DFT results

## monoclinic Mg3Si4(BF4)6F16 (C2, No. 5)
G0W0 with the Bethe-Salpeter equation (from r2SCAN) results
theoretical optical gap E_opt from G_0W_0 plus the Bethe-Salpeter equation: 11.39 eV
lowest G₀W₀-BSE excitation energy at Q = 0: 11.39 eV
theoretical excitonic binding energy entering the optical bandgap: 2.66 eV

## triclinic Mn5SiO12 (P-1, No. 2)
r2SCAN+U results
shear modulus: 138 GPa
Young's modulus: 350 GPa

## ScVIr5SnB2 (Pmc21)
DFT-r2SCAN results
max. atomic moment: 1.86 Bohr magnetons
magnetization: 0.00 T
absolute spin polarisation at the Fermi level: 0.00 %
energy of the lowest non-ferromagnetic order relative to the ferromagnetic state: -63 meV per magnetic atom

## orthorhombic MnFe6In3GaGeO18 (Pnn2, No. 34)
r2SCAN+U results
energy lowering from the most stable collinear to a non-collinear spin structure: 9.5 meV per magnetic atom
noncollinear stabilization energy with the crystal structure held fixed: 8.1 meV per magnetic atom
noncoplanar stabilization energy relative to the most stable coplanar or collinear spin configuration: 0.0 meV per magnetic atom
energy lowering from the trial's own spin structure to the most stable one found, whether collinear or non-collinear: 9.5 meV per magnetic atom
stabilization energy of the lowest collinear or noncollinear state relative to the ferromagnet: 214 meV per magnetic atom

## monoclinic AlNbMoO7 (P2_1, No. 4)
HSE06+D3 results
theoretical VBM–CBM gap: 3.7 eV

## Si3B10C (Cm)
DFT-HSE06 results
theoretical minimum direct band gap: 2.85 eV

## tetragonal Rh4O3 (P-4m2, No. 115)
DFT-r2SCAN results
remark: the magnetic order is undecided
max. atomic moment: 0.06 Bohr magnetons
magnetization: 0.02 T
absolute spin polarisation at the Fermi level: 2 %
energy of the lowest non-ferromagnetic order relative to the ferromagnetic state: 0.0 meV per magnetic atom

## orthorhombic MgB4 (Pnma, No. 62)
DFT-HSE06 results
theoretical minimum direct band gap: 1.10 eV

## trigonal Zr3I4Br2 (P31m, No. 157)
DFT-r2SCAN results
shear modulus: 9 GPa
Young's modulus: 22 GPa

## tetragonal AgCu7Ir8Re8S32 (I-42m, No. 121)
DFT-HSE06 results
magnetic moment per atom: 0.0 μ_B/atom

## orthorhombic TlFeTe2 (Fdd2, No. 43)
r2SCAN+rVV10 results
atomic volume: 33 Å³ per atom

## Ru2P (Fm-3m), (110) surface
DFT-r2SCAN results
workfunction: 4.7 eV